Simulation summary

F at an interstitial site in amorphous In-Ga oxide (In:Ga = 1:1 at. ratio) (Fermi level at the conduction band minimum, against ½F2) was studied in HSE06 (relaxed in HSE06) (remark: a learned potential made the glass; not checked against measurements), where its formation energy standard deviation among defect sites, charge -1 equals 0.15 eV.
Within r²SCAN+rVV10, a lone Cu atom on unsupported monolayer 1H-MoS₂ with one S vacancy on the upper face, under 4% in-plane biaxial tension (where it lands from below) (remark: this method missed its lab check) is found to have a vertical displacement from the sheet midplane, upward positive of -2.60 angstrom.
The reaction OH* + AcOH → OAc* + H2O (AcOH = acetic acid) on hydroxylated m-ZrO₂(1̄11) surface (4.5 bridging OH/nm²) (1.33 nm² cell, gas at 10 Pa) was studied in transition-state theory on r²SCAN+rVV10 (remark: this method missed its lab check on sticking probabilities; an upper limit; no saddle was found), where its log10 of the reaction probability at 250 °C equals 0.0.
Within HSE06 ΔSCF on r²SCAN+rVV10 geometries, a C atom (in C12H31MoN4; bonded to 3 H and N; one of 4 alike) of reacted Mo(NtBu)2(NMe2)2 (turned into C12H31MoN4 (with H from the slab, on O)) on SiO₂ (amorphous, 4.1 surface OH per nm²) (coverage 0.34 per nm²) (remark: its lab check passed, but had no case like this; one small patch, and a learned potential made the glass; the surface is metastable, as it has a lower form; other products may be lower) is found to have a C 1s binding energy (referenced to the vacuum level of the adsorbate-free surface, calibrated to one measured line) of 290.71 eV.
Within r²SCAN+rVV10, pseudomorphic Os on Ta(110) (remark: this method missed its lab check on wetting) is found to have a film growth energy per atom for ML 1 with unstrained bulk metal as the reference (negative sign = wetting) of 0.15 eV, a per-atom energy of added monolayer 2 with the unstrained bulk metal as zero of 1.01 eV, a per-atom energy of added monolayer 3 with the unstrained bulk metal as zero of 0.57 eV, a change in surface energy on adding the first monolayer, relative to the bulk metal of 0.32 J/m², a −E_ads per atom for the first monolayer, relative to free atoms (positive = bound) of 8.41 eV and an energy per atom to bury the first monolayer beneath the top substrate layer of -0.25 eV.
Li interstitial migration in MoSi₂ (space group I4/mmm) was studied in r²SCAN, where its Li magnetic moment at the saddle point equals 0.0 μ_B, its transition-state relaxation volume equals 14.0 Å^3, its nearest lithium-silicon distance at the transition state equals 1.88 angstrom and its nearest lithium-molybdenum distance at the transition state equals 2.13 angstrom.
The C_{O}-W_{In} complex in c-In₂O₃ (charge +3, C1 symmetry, local vibrational mode: the highest of 2 found about its light atoms, mainly a stretch of W-C) was studied in r²SCAN, where its KE(defect C)/KE(mode) equals 0.83, its fraction of the mode's kinetic energy on one O atom 1.52 Å from the defect C atom equals 0.07, its kinetic energy fraction of the mode localized on a W neighbor at 1.91 Å from the defect C equals 0.03 and its angle between ⟨111⟩ and the displacement of the defect C atom equals 23 deg.
Within scalar-relativistic r²SCAN, the isolated neutral Mn–Cu diatomic system (lowest electronic state found, relative to the separate atoms) (remark: not checked against measurements) is found to have a pair interaction energy at an interatomic distance of 0.6 Å of 606.4 eV, a pair interaction energy at an interatomic distance of 0.7 Å of 339.6 eV, a pair interaction energy at an interatomic distance of 0.8 Å of 201.3 eV, a pair interaction energy at an interatomic distance of 0.9 Å of 122.6 eV, a pair interaction energy at an interatomic distance of 1 Å of 75.50 eV and a pair interaction energy at an interatomic distance of 1.1 Å of 47.09 eV.
Cl-covered InP(110) at a coverage of 8.2 Cl atoms/nm², starting from the clean surface (1.47 nm² cell) was studied in r²SCAN+rVV10 (remark: a rebuilt layer, which a real surface needn't reach), where its mean net atomic charge (Bader) before modification, surface In that gains 1 added Cl neighbours equals 0.89 e, its mean net atomic charge (Bader) after modification, surface In with 1 added Cl neighbors equals 1.20 e, its initial mean bond distance to back-bonded P neighbors, intact bonds, for surface In that takes up 1 added Cl equals 2.529 angstrom and its average length of the unbroken In–P back bonds after surface modification, for surface In atoms with 1 added Cl attached equals 2.582 angstrom.
Within LAK on r²SCAN geometries, an O atom (bonded to 2 Ga and 1 Zn; 3.82 Å from the defect) at interstitial H (charge -1; as a hydroxyl; nearest metals Zn at 2.3 Å, Ga at 2.3 Å, Ga at 2.5 Å, Ga at 3.2 Å and Zn at 3.3 Å) in a-Ga-Zn-O (cation ratio Ga:Zn = 1:1) (remark: such values missed their lab check; a learned potential made the glass; it may ionize in a larger cell; metals trap two of the electrons, and in HSE06 such forms are almost never as stable as charge +1; includes a lasting rearrangement of the glass) is found to have a ¹⁷O QCC (C_Q) of 3.85 MHz.
Within LAK on r²SCAN geometries, an O atom (bonded to 1 In and 2 Zn; 3.71 Å from the defect) at an O vacancy (charge 0; the missing O was bonded to 1 In and 3 Zn; nearest metals Zn at 1.5 Å, Zn at 1.6 Å, In at 2.0 Å, Zn at 3.1 Å and Ga at 3.6 Å) in amorphous In-Ga-Zn-O (In:Ga:Zn = 2:1:2) (remark: such values missed their lab check; a learned potential made the glass) is found to have a ¹⁷O QCC (C_Q) of 4.83 MHz.
Within DLPNO-CCSD(T)/CBS//B3LYP-D4 plus ωB97M-V/SMD solvation, the aqueous cleavage of the Si-H bond of SiH(SiH3)2-H (a cluster model of silicon) by HF2⁻ (no further explicit waters, etchant at 1 mol/L, associative path) (remark: this method missed its lab check; with so few waters the separated reactants lie too high, so the etchant seems too reactive) is found to have a reactant-complex free energy at 25 °C, referenced to the free reactants of 27.4 kJ/mol, a Gibbs free energy of the first transition state (Si-F bond formation) relative to the separated reactants at 25 °C of 79.4 kJ/mol, a Gibbs free energy of the intermediate (adduct) relative to the separated reactants at 25 °C of 55.8 kJ/mol, a Gibbs energy change from the separated reactants to transition state 2 (Si–H bond scission accompanied by hydrogen transfer) at 25 °C of 76.6 kJ/mol and a free energy of the product complex with respect to the isolated reactants at 25 °C of -53.2 kJ/mol.